DFT results

monoclinic Cs2In2TeS3 in C2/c was studied in r2SCAN+rVV10, where its calculated density equals 4.30 g/cm3, its decomposition energy ΔEd (compound minus competing phases) equals 6 meV/atom and its E_coh per atom equals 3.46 eV per atom.
rhombohedral NaHf3Pt3CuSn2Sb2 in R3m was studied in r²SCAN, where its calculated density equals 11.02 g/cm3, its decomposition energy ΔEd (compound minus competing phases) equals -16 meV/atom and its E_coh per atom equals 5.28 eV per atom.
triclinic K3Pb5ThF17 in P1 was studied in r²SCAN, where its calculated density equals 6.62 g/cm3, its decomposition energy ΔEd (compound minus competing phases) equals 18 meV/atom and its E_coh per atom equals 4.48 eV per atom.
Within r2SCAN+rVV10, dimorphite (tetraarsenic trisulfide) in Pnma is found to have a calculated density of 3.60 g/cm3, a decomposition energy ΔEd (compound minus competing phases) of 14 meV/atom and an E_coh per atom of 3.19 eV per atom. In experiments on As4S3 (Pnma), the density is 3.58 g/cm³ (dimorphite).
Within r2SCAN+rVV10, monoclinic Cs2ZnHfTe4 in C2/c is found to have a calculated density of 5.16 g/cm3, a decomposition energy ΔEd (compound minus competing phases) of 62 meV/atom and an E_coh per atom of 3.49 eV per atom.
Within GGA-PBEsol, cubic Ti3Pt2CuO in Fd-3m is found to have a calculated density of 11.03 g/cm3, a decomposition energy ΔEd (compound minus competing phases) of 29 meV/atom and a total DOS at the Fermi energy of 0.56 per eV per atom.
Within r²SCAN, orthorhombic La2AcTaNb2O12 in Cmc21 is found to have a calculated density of 7.08 g/cm3, a decomposition energy ΔEd (compound minus competing phases) of 23 meV/atom and an E_coh per atom of 7.12 eV per atom.
Within r2SCAN+rVV10, tetragonal vanadyl arsenate (VO(AsO4)) in P4/n is found to have a calculated density of 4.18 g/cm3, a decomposition energy ΔEd (compound minus competing phases) of 7 meV/atom and an E_coh per atom of 5.04 eV per atom.
Within r2SCAN+rVV10, hexagonal Hf2BeGeTe in P-6m2 is found to have a calculated density of 10.44 g/cm3, a decomposition energy ΔEd (compound minus competing phases) of 47 meV/atom, an E_coh per atom of 5.45 eV per atom and a total DOS at the Fermi energy of 0.23 per eV per atom.
WFeGe in F-43m was studied in r2SCAN+rVV10, where its calculated density equals 11.97 g/cm3, its decomposition energy ΔEd (compound minus competing phases) equals 75 meV/atom and its E_coh per atom equals 5.76 eV per atom.
cubic nitrogen trifluoride (NF3) in I-43m was studied in r2SCAN+rVV10, where its calculated density equals 2.08 g/cm3, its decomposition energy ΔEd (compound minus competing phases) equals 14 meV/atom and its E_coh per atom equals 2.42 eV per atom.
Rb3In10Sb7 in Cc was studied in r2SCAN+rVV10, where its calculated density equals 5.37 g/cm3, its decomposition energy ΔEd (compound minus competing phases) equals -5 meV/atom and its E_coh per atom equals 2.75 eV per atom.
Within r2SCAN+rVV10, orthorhombic CsBaAsSe4 in Pnma is found to have a calculated density of 4.66 g/cm3, a decomposition energy ΔEd (compound minus competing phases) of -10 meV/atom and an E_coh per atom of 3.58 eV per atom.
Within r2SCAN+U, rhombohedral Zn2W3O8 in R-3m is found to have a calculated density of 9.17 g/cm3 and a decomposition energy ΔEd (compound minus competing phases) of 73 meV/atom.
Within r²SCAN, monoclinic NaTl2BiF6 in P21/c is found to have a calculated density of 7.01 g/cm3, a decomposition energy ΔEd (compound minus competing phases) of 33 meV/atom and an E_coh per atom of 3.66 eV per atom.
Within r2SCAN+rVV10, cubic MgScS2 in Fd-3m is found to have a calculated density of 3.17 g/cm3, a decomposition energy ΔEd (compound minus competing phases) of 97 meV/atom, an E_coh per atom of 4.87 eV per atom and a total DOS at the Fermi energy of 0.43 per eV per atom.
Within r2SCAN+U, tetragonal BiCu2O4 in I41/a is found to have a calculated density of 8.18 g/cm3 and a decomposition energy ΔEd (compound minus competing phases) of 20 meV/atom.
Within r²SCAN, orthorhombic MnFeNi2B4 in Pmm2 is found to have a calculated density of 7.01 g/cm3, a decomposition energy ΔEd (compound minus competing phases) of 38 meV/atom, an E_coh per atom of 5.53 eV per atom and a total DOS at the Fermi energy of 0.31 per eV per atom.
Within r²SCAN, trigonal Hf4TiAl3C7 in P3m1 is found to have a calculated density of 8.71 g/cm3, a decomposition energy ΔEd (compound minus competing phases) of 43 meV/atom, an E_coh per atom of 7.04 eV per atom and a total DOS at the Fermi energy of 0.07 per eV per atom.
monoclinic Rb3Y2ScSe3S3 in C2/m was studied in r²SCAN, where its calculated density equals 4.02 g/cm3, its decomposition energy ΔEd (compound minus competing phases) equals 16 meV/atom and its E_coh per atom equals 4.61 eV per atom.
tetragonal CdGa2SnSb4 in I-4 was studied in r2SCAN+rVV10, where its calculated density equals 5.69 g/cm3, its decomposition energy ΔEd (compound minus competing phases) equals 12 meV/atom and its E_coh per atom equals 2.87 eV per atom.
cubic NbCoGe in F-43m was studied in r²SCAN, where its calculated density equals 8.18 g/cm3, its decomposition energy ΔEd (compound minus competing phases) equals -185 meV/atom and its E_coh per atom equals 5.52 eV per atom.
Within r²SCAN, trigonal KHf4Al4C7 in P-3m1 is found to have a calculated density of 7.62 g/cm3, an E_coh per atom of 6.46 eV per atom and a total DOS at the Fermi energy of 0.053 per eV per atom.
orthorhombic silver indium telluride (AgInTe2) in Pna21 was studied in r2SCAN+rVV10, where its calculated density equals 5.93 g/cm3, its decomposition energy ΔEd (compound minus competing phases) equals 6 meV/atom and its E_coh per atom equals 3.03 eV per atom. As measured, AgInTe2 (I-42d) has a cohesive energy of 2.68 eV per atom (heat of atomization). As measured, AgInTe2 (chalcopyrite, I-42d) has a density of 6.05 g/cm³ (298 K).
Within r2SCAN+U, orthorhombic ZnMo2O4 in Imma is found to have a calculated density of 6.30 g/cm3 and a decomposition energy ΔEd (compound minus competing phases) of 47 meV/atom.
Within r²SCAN, Ba2HgF6 in P21/c is found to have a calculated density of 5.77 g/cm3, a decomposition energy ΔEd (compound minus competing phases) of 23 meV/atom and an E_coh per atom of 4.39 eV per atom.
Within r2SCAN+rVV10, orthorhombic Cd4Te3S in Pmm2 is found to have a calculated density of 5.62 g/cm3, a decomposition energy ΔEd (compound minus competing phases) of 21 meV/atom and an E_coh per atom of 2.55 eV per atom.
Within r²SCAN, orthorhombic Mg3Al2Si6O18 in Cccm is found to have a calculated density of 2.54 g/cm3, a decomposition energy ΔEd (compound minus competing phases) of 19 meV/atom and an E_coh per atom of 6.23 eV per atom.
Within r²SCAN, ZrTi5C3 in C2/m is found to have a calculated density of 4.88 g/cm3, a decomposition energy ΔEd (compound minus competing phases) of 71 meV/atom, an E_coh per atom of 6.45 eV per atom and a total DOS at the Fermi energy of 0.60 per eV per atom.
Within r²SCAN, rhombohedral TiTaNb2C2N2 in R-3m is found to have a calculated density of 8.91 g/cm3, an E_coh per atom of 7.31 eV per atom and a total DOS at the Fermi energy of 0.399 per eV per atom.
Within HSE06, hexagonal Mo2CrB6P12 in P-62m is found to have a calculated density of 4.11 g/cm3 and a decomposition energy ΔEd (compound minus competing phases) of 118 meV/atom.
trigonal Mg2VO3 in P-3m1 was studied in r²SCAN, where its calculated density equals 4.32 g/cm3, its decomposition energy ΔEd (compound minus competing phases) equals 12 meV/atom and its E_coh per atom equals 5.49 eV per atom.